Simulation summary

| Formula | System | Functional | Remark | Result |
|---|---|---|---|---|
| amorphous 2:1:2 indium-gallium-zinc oxide | In atom (bonded to 5 O at 2.07 to 2.51 Å), defect-free, melt-quenched sample 3 | r2SCAN with semicore states | such values missed their lab check, which had only other elements; a learned potential made the glass; the sign means little, as η is near 1 | indium-115 quadrupolar coupling C_Q -232 MHz |
| bare Rh(111) | surface Rh atom (bonded to 9 Rh, and to S of the adsorbate; 0.1 Å above the adsorbate-free surface's top heavy atom; one of 2 alike) beside intact adsorbed SF4, coverage 1.01 per nm² | r2SCAN+rVV10 | - | smallest bonded Rh–Rh distance 2.67 Å; maximum bond distance r_max(Rh–Rh) 2.74 Å; Rh–S bond length to the adsorbate 2.32 Å |
| the gas-phase reaction Hf(CF3)(NMe2)3 → Hf(CF3)(NMe2)2 + NMe2 | - | a collision-limit estimate on r2SCAN-D4//PBE0-D3(BJ) | not checked against measurements; a species has a lower, rearranged form | common logarithm of an upper bound on the high-pressure-limit rate constant in s⁻¹ at 200 °C -22.1; common logarithm of an upper bound on the high-pressure-limit rate constant in s⁻¹ at 300 °C -14.7; common logarithm of an upper bound on the high-pressure-limit rate constant in s⁻¹ at 400 °C -9.5 |
| amorphous SiO2 with 4.1 OH per nm² | reaction O-[C5H13O2Si]* + Hf(NMe2)4 → O-Hf(NMe2)3* + [C5H13O2Si]NMe2 (Hf(NMe2)4 = tetrakis(dimethylamido)hafnium) at a full inhibitor layer of trimethoxy(propyl)silane (bound by Si(nPr)(OMe)3 + H* → SiC5H13O2* + CH4O; 2.8 per nm²), less one molecule per cell,, 1.45 nm² cell, gas at 10 Pa | transition-state theory on rev-vdW-DF2//r2SCAN+rVV10 | not checked against measurements; an unconfirmed saddle; one patch of a glass that a learned potential made; the slab has a lower form; with estimated vibrations | log10(r_net / s⁻¹) per site at 150 °C, competing reactions neglected -22.9; log10(r_net / s⁻¹) per site at 250 °C, competing reactions neglected -19.4; log10(r_net / s⁻¹) per site at 350 °C, competing reactions neglected -16.9 |
| clean Si(001)-2×1, with one Sn atom in the nearest like top site that isn't bonded to the site | reaction Si2H6(g) → Si2H5* + H* (dissociative adsorption) at the two atoms of one dimer (bare Si and bare Si), 2.36 nm² cell | r2SCAN+rVV10 | - | ZPE correction to the activation barrier, relative to the adsorbed state -0.02 eV; ΔZPE of the transition state relative to the separated reactants 0.00 eV; ΔZPE_ads before reaction 0.02 eV; change in the product's energy relative to the separated reactants on including ZPE 0.04 eV |
| Si substituting for Ru at the coincidence interface of RuAl(110) with N-terminated TiN(111) | interfacial solute density of one atom per 1.64 nm², 13:21 surface cells in coincidence at 11.3°, TiN side strained by 1.7% and -1.2% | PBEsol | not checked against measurements; an idealized interface, with no sites tried inside the TiN | solute segregation energy to the energetically preferred site from a substitutional site in bulk RuAl (negative if bound) -1.40 eV |
| m-ZrO2 | Zr-site Ru, net magnetization 2 μB (q = +2), 3 μB (q = +1) | HSE06 | the spin is unsure; a lower electronic state was found; the host also self-traps holes; from an extrapolated curve; such barriers missed their lab check, and real ones can be far lower | Marcus-theory energy barrier to hole capture, initial charge +1 0.12 eV |
| gas-phase reaction SiH2(CH3)2 → SiHCH3 + CH4 | - | optB88-vdW//PBE0-D3(BJ) | the same calculation in ωB97M-V missed its lab check on main-group barriers | activation enthalpy of an individual reaction step at 298 K 279.5 kJ mol⁻¹ |